We ran r2SCAN + T-matrix on a zinc atom occupying a boron lattice site in c-boron nitride (net charge: +1, number of unpaired electrons: 2) (remark: not checked against measurements; the defect's scattering is probably a little low; a weak resonance can come from the cell's size; leaves out scattering by the defect's spin or reorientation; rough, as its spin state depends on the k-points; sensitive to a small gap between the defect's levels) and found that its phonon frequency at the scattering resonance is 6.4 THz.